DFT results

Calculations on Fe$_{3}$Ru$_{5}$Co$_{2}$Ni$_{4}$ (Amm2) with r²SCAN yield a mean nearest-neighbour (NN) distance of ruthenium for a coordination number of 8 of 2.572 Å. Calculations on FeRu$_{3}$CoNi$_{2}$ (Amm2) with r²SCAN (remark: doubtful) yield a mean nearest-neighbour (NN) distance of ruthenium for a coordination number of 8 of 2.577 Å.